Calculated properties

Q: What does DD-RSH-CAM give for a tin atom occupying a tungsten lattice site in 2H-WSe₂?
A: The d_min(Sn–Se), q = +1 is 2.64 Å, the displacement of Sn from the lattice site in charge state +1 is 0.10 Å, the d_min(Sn–Se), q = 0 is 2.64 Å, the displacement of Sn from the lattice site in charge state 0 is 0.06 Å, the d_min(Sn–Se), q = -1 is 2.61 Å and the displacement of Sn from the lattice site in charge state -1 is 0.17 Å.

Task: estimate the HSE06 result for a tin atom occupying an arsenic lattice site in monoclinic As₂Se₃ (P2₁/c) (on the 4e site with 3 Se neighbours at a mean 2.42 Å).
Answer: d_min(Sn–Se), q = +1 2.53 Å, displacement of Sn from the lattice site in charge state +1 0.43 Å, d_min(Sn–Se), q = 0 2.60 Å, displacement of Sn from the lattice site in charge state 0 0.11 Å, d_min(Sn–Se), q = -1 2.68 Å and displacement of Sn from the lattice site in charge state -1 0.34 Å